Calculated properties

| compound | space group | system | theory | remark | result |
|---|---|---|---|---|---|
| orthorhombic PtAu3 | Pmm2 | neutral v_Au (site 3 of 3), calculated in a cell of 32 atoms | vdW-DF-C09 | - | density of states N(E) averaged over approximately E_F ± 0.4 eV 0.461 states/eV per atom |
| Ta3ZnC2 | P63/mmc | B substituting for C, 1 in 16 | HSE06 | - | density of states N(E) averaged over approximately E_F ± 0.4 eV 0.291 states/eV per atom |
| hexagonal Ni7B3 | P63mc | neutral B_Ni (site 2 of 3), calculated in a cell of 40 atoms | optPBE-vdW | - | density of states N(E) averaged over approximately E_F ± 0.4 eV 0.622 states/eV per atom |
| tetragonal La2PdZn4Ga3 | P-4m2 | - | r2SCAN+SOC | - | density of states N(E) averaged over approximately E_F ± 0.4 eV 0.412 states/eV per atom |
| zeta′-Au5Sn | - | Pb_Sn, 1 in every 4 substituted | r2SCAN+rVV10 | - | density of states N(E) averaged over approximately E_F ± 0.4 eV 0.254 states/eV per atom |
| orthorhombic CuFe2S3 | Pnma | As_S (next to 2 Cu and 2 Fe), 1 in every 12 substituted | MS1 | doubtful: the run may have ended in a false, metastable or unconverged electronic or spin state | density of states N(E) averaged over approximately E_F ± 0.4 eV 0.636 states/eV per atom |
| hexagonal Ba3ZrRu2O9 | P63/mmc | - | r²SCAN | - | density of states N(E) averaged over approximately E_F ± 0.4 eV 0.457 states/eV per atom |
| orthorhombic Ti5In6 | Immm | neutral v_Ti (site 2 of 3), calculated in a cell of 33 atoms | r2SCAN+D3(BJ)-ATM | - | density of states N(E) averaged over approximately E_F ± 0.4 eV 0.739 states/eV per atom |
| tetragonal In2PAs | P4/mmm | Sb_As, 1 in every 8 substituted | PBEsol | - | density of states N(E) averaged over approximately E_F ± 0.4 eV 0.531 states/eV per atom |
| CaCu2Zn2 | I4/mmm | Ag substituting for Zn, 1 in 10 | vdW-DF | - | density of states N(E) averaged over approximately E_F ± 0.4 eV 0.436 states/eV per atom |
| trigonal VSi2 | P3212 | - | LDA | - | density of states N(E) averaged over approximately E_F ± 0.4 eV 0.467 states/eV per atom |
| tetragonal CaHf2Ir2 | I4/mmm | - | HSE06 | - | density of states N(E) averaged over approximately E_F ± 0.4 eV 0.503 states/eV per atom |
| tetragonal VTa2Si2 | P4/mbm | - | LDA | - | density of states N(E) averaged over approximately E_F ± 0.4 eV 0.650 states/eV per atom |
| Nb5B2As | Fmmm | neutral Nb vacancy (3-fold site), 32-atom cell | PBEsol | - | density of states N(E) averaged over approximately E_F ± 0.4 eV 0.412 states/eV per atom |
| Cr2GaC MAX phase | P63/mmc | Ca_Cr, 1 in every 16 substituted | PBEsol | doubtful | density of states N(E) averaged over approximately E_F ± 0.4 eV 0.817 states/eV per atom; DOS spin polarization near E_F 10.17 %; total spin moment m_s of the cell 3.785 μB; maximum local spin moment 0.632 μB |
| triclinic Co2NiPt7Cu6 | P1 | - | PBEsol | - | density of states N(E) averaged over approximately E_F ± 0.4 eV 0.960 states/eV per atom; DOS spin polarization near E_F -31.91 %; maximum local spin moment 1.777 μB; mixing energy relative to CoNi4Cu3 and CoPt4Cu3 in the Cm structure -7.244 meV atom⁻¹ |